Simulation summary

Q: What does r²SCAN+rVV10 give for a surface Ir atom (bonded to H and 9 Ir; 1.2 Å below the adsorbate-free surface's top heavy atom; one of 2 alike) beside intact adsorbed SiMe2(NMe2)2 on Ir(111), with a quarter layer of O in fcc hollows (2×2) (coverage 0.98 per nm²)?
A: The d(Ir–H) is 1.87 angstrom, the minimum bond distance r$_{min}$(Ir–Ir) is 2.70 angstrom and the length of the longest iridium–iridium bond is 2.72 angstrom.